DFT results

[r²SCAN] LaAuO3 (Pbcm), at 600 K: cubic-to-harmonic force ratio in percent at classical thermal displacements = 21, percentage of the inverse lifetime of heat-carrying phonons due to four-phonon collisions = 8, Wigner coherence term as a percentage of total κ_L = 9
[r²SCAN] 6H-BaTcO3 (P6_3/mmc, No. 194), 300 K: cubic-to-harmonic force ratio in percent at classical thermal displacements = 16, percentage of the inverse lifetime of heat-carrying phonons due to four-phonon collisions = 5, Wigner coherence term as a percentage of total κ_L = 7
[r²SCAN] K2Y4Cu4Se9 (C2/m, No. 12), 300 K: cubic-to-harmonic force ratio in percent at classical thermal displacements = 22, percentage of the inverse lifetime of heat-carrying phonons due to four-phonon collisions = 12, Wigner coherence term as a percentage of total κ_L = 18
[r²SCAN] Ba3Pt2O9 (R-3c, No. 167), 300 K: cubic-to-harmonic force ratio in percent at classical thermal displacements = 17, percentage of the inverse lifetime of heat-carrying phonons due to four-phonon collisions = 10, Wigner coherence term as a percentage of total κ_L = 8
[r2SCAN+rVV10] Zn3BeTe4 (I-42m, No. 121), 300 K: cubic-to-harmonic force ratio in percent at classical thermal displacements = 20, percentage of the inverse lifetime of heat-carrying phonons due to four-phonon collisions = 14, Wigner coherence term as a percentage of total κ_L = 1
[r²SCAN] AgAl3As2Se2 (P-4m2, No. 115), 600 K: cubic-to-harmonic force ratio in percent at classical thermal displacements = 26, percentage of the inverse lifetime of heat-carrying phonons due to four-phonon collisions = 33, Wigner coherence term as a percentage of total κ_L = 15
[r²SCAN] YBS3 (P2_1/c, No. 14), 600 K: cubic-to-harmonic force ratio in percent at classical thermal displacements = 23, percentage of the inverse lifetime of heat-carrying phonons due to four-phonon collisions = 10, Wigner coherence term as a percentage of total κ_L = 22
[r²SCAN] strontium orthogermanate (I4/mmm, No. 139), 600 K: cubic-to-harmonic force ratio in percent at classical thermal displacements = 20, percentage of the inverse lifetime of heat-carrying phonons due to four-phonon collisions = 9, Wigner coherence term as a percentage of total κ_L = 10
[r²SCAN] hcp silver (P6_3/mmc, No. 194), 300 K: cubic-to-harmonic force ratio in percent at classical thermal displacements = 26, percentage of the inverse lifetime of heat-carrying phonons due to four-phonon collisions = 21, Wigner coherence term as a percentage of total κ_L = 2
[r2SCAN+rVV10] CsAgPSe3 (P2_1/c, No. 14), 300 K: cubic-to-harmonic force ratio in percent at classical thermal displacements = 20, percentage of the inverse lifetime of heat-carrying phonons due to four-phonon collisions = 23, Wigner coherence term as a percentage of total κ_L = 32
[r²SCAN] CuIn5S8 (C2, No. 5), 600 K: cubic-to-harmonic force ratio in percent at classical thermal displacements = 28, percentage of the inverse lifetime of heat-carrying phonons due to four-phonon collisions = 25, Wigner coherence term as a percentage of total κ_L = 7
[r2SCAN+U] CuNiO2 (C2/m, No. 12), 300 K: cubic-to-harmonic force ratio in percent at classical thermal displacements = 18, percentage of the inverse lifetime of heat-carrying phonons due to four-phonon collisions = 6, Wigner coherence term as a percentage of total κ_L = 1
[r²SCAN] lithium orthoplumbate (Cmcm, No. 63), 300 K: cubic-to-harmonic force ratio in percent at classical thermal displacements = 23, percentage of the inverse lifetime of heat-carrying phonons due to four-phonon collisions = 6, Wigner coherence term as a percentage of total κ_L = 5
[r²SCAN] lithium europium tetraphosphate (C2/c, No. 15), 600 K: cubic-to-harmonic force ratio in percent at classical thermal displacements = 18, percentage of the inverse lifetime of heat-carrying phonons due to four-phonon collisions = 24, Wigner coherence term as a percentage of total κ_L = 34
[r²SCAN] Ba2Sc2O5 (Pbam, No. 55), 300 K: cubic-to-harmonic force ratio in percent at classical thermal displacements = 16, percentage of the inverse lifetime of heat-carrying phonons due to four-phonon collisions = 5, Wigner coherence term as a percentage of total κ_L = 11
[r2SCAN+rVV10] RbSmS2 (R-3m, No. 166), 600 K: cubic-to-harmonic force ratio in percent at classical thermal displacements = 29, percentage of the inverse lifetime of heat-carrying phonons due to four-phonon collisions = 17, Wigner coherence term as a percentage of total κ_L = 6